Calculated properties

a-InGaZnO₄, H atom (neighbours Zn at 1.62 Å (which has 3 O), Zn at 1.75 Å (4 O); nearest O at 2.34 and 2.60 Å) at interstitial H (charge -1; as H on metal; nearest metals Zn at 1.6 Å, Zn at 1.8 Å, Ga at 2.6 Å, Zn at 2.7 Å and In at 3.2 Å)
functional: HSE06 on r2SCAN geometries
remark: such values missed their lab check, which had only other elements; a learned potential made the glass; usually not the lowest form at this charge
NQCC C_Q for ²H: 0.067 MHz
electric field gradient asymmetry parameter: 0.36